van der Waals stack of 3 WS2 monolayers in an AbA–CaC–AbA arrangement, sites labeled bottom to top, uppercase for anions, carriers induced equally by top and bottom gates, Fermi-Dirac occupations at 300 K, frozen geometry
functional: r²SCAN+rVV10
remark: not checked against measurements
fraction of carriers in layer 1 from the bottom at a hole density of 0.3×10¹³ cm⁻²: 0.23
fraction of carriers in layer 2 from the bottom at a hole density of 0.3×10¹³ cm⁻²: 0.54
fraction of carriers in layer 3 from the bottom at a hole density of 0.3×10¹³ cm⁻²: 0.23
fraction of free carriers localised on layer 1 from the bottom at an electron concentration of 0.3×10¹³ cm⁻²: 0.21
fraction of free carriers localised on layer 2 from the bottom at an electron concentration of 0.3×10¹³ cm⁻²: 0.58
fraction of free carriers localised on layer 3 from the bottom at an electron concentration of 0.3×10¹³ cm⁻²: 0.21

van der Waals stack of 3 WSe2 monolayers in an AbA–CaC–AbA arrangement, sites labeled bottom to top, uppercase for anions, carriers induced equally by top and bottom gates, Fermi-Dirac occupations at 300 K, frozen geometry
functional: rev-vdW-DF2 with spin-orbit coupling
remark: not checked against measurements
fraction of carriers in layer 1 from the bottom at a hole density of 0.3×10¹³ cm⁻²: 0.41
fraction of carriers in layer 2 from the bottom at a hole density of 0.3×10¹³ cm⁻²: 0.18
fraction of carriers in layer 3 from the bottom at a hole density of 0.3×10¹³ cm⁻²: 0.41
fraction of free carriers localised on layer 1 from the bottom at an electron concentration of 0.3×10¹³ cm⁻²: 0.23
fraction of free carriers localised on layer 2 from the bottom at an electron concentration of 0.3×10¹³ cm⁻²: 0.54
fraction of free carriers localised on layer 3 from the bottom at an electron concentration of 0.3×10¹³ cm⁻²: 0.23